Calculations on an O atom (bonded to 3 Ga; 2.37 Å from the defect) at an O vacancy holding one H (charge -1; as H on metal; the missing O was bonded to 1 In and 3 Ga; nearest metals Ga at 1.4 Å, Ga at 2.0 Å, Ga at 2.3 Å, In at 3.1 Å and Ga at 3.3 Å) in a-InGaO (In:Ga = 1:2) with r2SCAN meta-GGA (remark: not checked against measurements; a learned potential made the glass; metals trap two of the electrons, and in HSE06 such forms are almost never as stable as charge +1; without the cell's charged background, about 0.2 eV higher per unit of positive charge; with the core hole its sign may differ) yield an initial-state oxygen 1s core-electron binding energy minus its mean value in the film without defects of 0.24 eV and a ΔEB(O 1s, initial state) with respect to the same site in the defect-free cell of 0.35 eV.

With r2SCAN meta-GGA, we obtain for an O atom (bonded to 1 In and 2 Ga; 3.72 Å from the defect) at interstitial H (charge -1; as a hydroxyl; nearest metals Ga at 2.5 Å, Ga at 2.6 Å, Ga at 2.8 Å, Ga at 3.0 Å and Ga at 3.2 Å) in a-InGaO (In:Ga = 1:5) (remark: not checked against measurements; a learned potential made the glass; metals trap two of the electrons, and in HSE06 such forms are almost never as stable as charge +1; includes a lasting rearrangement of the glass; without the cell's charged background, about 0.2 eV higher per unit of positive charge; with the core hole its sign may differ) an initial-state oxygen 1s core-electron binding energy minus its mean value in the film without defects of -0.16 eV and a ΔEB(O 1s, initial state) with respect to the same site in the defect-free cell of -0.05 eV.